Computed values

| Compound | Space group | Case | Theory | Calculated band gap [eV] | measured |
|---|---|---|---|---|---|
| aluminum telluride | Cm | - | GW (G0W0@HSE06) | 1.8 | Al2Te3 (phase not stated): band gap = 2.5 eV |
| CuCoPrB2 | F222 | - | PBEsol | 0.0 | - |
| AlInN2 | P3m1 | +1.5% [0001] uniaxial strain | HSE06 | 1.6 | Al0.5In0.5N (alloy, wurtzite, P63mc): optical gap = 2.56 eV (film, sputtered on sapphire, degenerate n-type 10^20-10^21 cm-3, Burstein-Moss shifted) |
| zirconium disulfide | R-3m | (0001) in-plane biaxial strain of -1% | rev-vdW-DF2 | 0.7 | unstrained ZrS2 (phase not stated): band gap = 1.7 eV (bulk) |